crystal	space group	system	method	remark	E_form [eV]
In5Ga3Se7S	P1	In_i[0] defect, 32-atom cell, μi = μi(pure element)	DFT (LDA)	doubtful: it includes the strain energy of another functional's geometry	0.79
Ru4Rh3	P63/m	v_Rh[0] defect, 28-atom supercell, Ru-rich conditions	DFT-PBEsol	-	2.30
CuSnBi	F-43m	v_Cu[0] defect, 24-atom cell, μi = μi(pure element)	vdW-DF2	doubtful	-0.21
AgHg2GaSe4	I-42m	neutral Ga interstitial, 32-atom cell, from the pure elements	WC	doubtful: it includes the strain energy of another functional's geometry	1.23
TlPO3	P21/c	v_O[0] defect (site 3 of 3), 40-atom cell, μi = μi(pure element)	SevenNet-l3i5 (machine-learned potential)	-	3.59
Sc4Zn3Al	R-3m	neutral Sc vacancy (14-fold site), 32-atom cell, from the pure elements	vdW-DF-C09	doubtful: it includes the strain energy of another functional's geometry	2.70
CsAgAu2Se2	C2/m	Au_Ag[0] defect, 36-atom cell, μi = μi(pure element)	DFT-HSE06	doubtful: it includes the strain energy of another functional's geometry	0.13
FeMnAl2	P4/mmm	Fe_Mn[0] defect, 32-atom cell, μi = μi(pure element)	r2SCAN+rVV10	doubtful: it relaxed to a cell whose proportions differ from the given one's by over 8%	-0.28
Ga3Al3P5Sb	P3m1	v_Ga[0] defect (site 1 of 3), 36-atom cell, μi = μi(pure element)	DFT-PBEsol	-	3.75
In5Ga3P8	Cm	neutral O interstitial, 32-atom cell, from the pure elements	MACE-MPA-0 (machine-learned potential)	-	-1.78
HgZn2SSe2	P3m1	neutral S-on-Se antisite (next to 1 Hg and 3 Zn), 24-atom cell, from the pure elements	DFT (LDA)	-	-0.34
HfPtAl	P31m	v_Al[0] defect, 27-atom cell, μi = μi(pure element)	DFT-PBEsol	-	2.59
Ag3Al5	P2/m	Al_i[0] defect, 32-atom supercell, Ag-rich conditions	MS-PBEl	doubtful: it includes the strain energy of another functional's geometry	2.78
Ca2HfPt4Ga3	P-4m2	Hf_Pt[0] defect (site 1 of 3), 30-atom cell, μi = μi(pure element)	DFT-HSE06	doubtful: it includes the strain energy of another functional's geometry	2.23
Sr2RuGaN	P4/mmm	neutral Sr vacancy, 30-atom cell, from the pure elements	DFT-HSE06	doubtful: it includes the strain energy of another functional's geometry	0.55
CoAl6Si2	P31m	v_Si[0] defect, 27-atom cell, μi = μi(pure element)	DFT-PBEsol	-	1.35
NbPt3Ni8	P3m1	B_i[0] defect, 36-atom cell, μi = μi(pure element)	PET-OMat-S (machine-learned potential)	-	0.25
Mg2Cd2S3Te	R3m	neutral Te vacancy, 32-atom cell, from the pure elements	DFT-PBEsol	-	2.67
SrBPO5	P3121	v_O[0] defect (next to 1 P), 24-atom cell, μi = μi(pure element)	TPSS	doubtful: it includes the strain energy of another functional's geometry	4.09
LiAgAl2Se4	I-42m	Ag_Al[0] defect, 40-atom cell, μi = μi(pure element)	SevenNet-l3i5 (machine-learned potential)	-	2.52
Ag7Al3	P1	neutral Al vacancy (site 3 of 3), 30-atom cell, Al-rich	DFT-PBEsol	-	0.85
ordered CdS0.75Te0.25	P-4m2	v_Cd[0] defect (next to 2 S and 2 Te), 32-atom cell, μi = μi(pure element)	DFT-r2SCAN	doubtful	3.06
Pb3CdSn3Te7	P1	v_Te[0] defect (site 7 of 7), 28-atom cell, μi = μi(pure element)	optB88-vdW	doubtful: it includes the strain energy of another functional's geometry	1.89
W2Mo2STe7	P3m1	v_Te[0] defect (site 3 of 7), 36-atom cell, μi = μi(pure element)	DFT-r2SCAN	doubtful: it includes the strain energy of another functional's geometry	2.48
ordered Cd0.375Zn0.625Se	Pmm2	v_Zn[0] defect (site 1 of 5), 32-atom cell, μi = μi(pure element)	DFT-HSE06	doubtful: it includes the strain energy of another functional's geometry	4.49
ordered Sc0.875Al0.125N	Pmmm	v_N[0] defect (site 3 of 4), 32-atom cell, μi = μi(pure element)	AM05	doubtful: it includes the strain energy of another functional's geometry	3.98
ZrAgZn2	P4/mmm	Zn_Zr[0] defect, 32-atom cell, μi = μi(pure element)	DFT-HSE06	doubtful: it includes the strain energy of another functional's geometry	0.52
Yb3Pd4	R-3	neutral Yb-on-Pd antisite (site 1 of 3), 28-atom cell, Pd-rich	MACE-MPA-0 (machine-learned potential)	-	3.24
InB3N4	P3m1	B_i[0] defect, 32-atom cell, μi = μi(pure element)	PET-OMAD-S+D3(BJ) (machine-learned potential)	-	-1.81
Ba4As2ClI	P2/m	neutral Cl vacancy, 32-atom cell, from the pure elements	DFT-PBEsol	-	4.29
LaIr2Al3	Cmcm	La_Ir[0] defect, 24-atom cell, μi = μi(pure element)	DFT-HSE06	doubtful: it includes the strain energy of another functional's geometry	4.28
Fe6AlGe	P-6m2	Al_Fe[0] defect (site 2 of 2), 24-atom cell, μi = μi(pure element)	DFT-r2SCAN	-	-0.04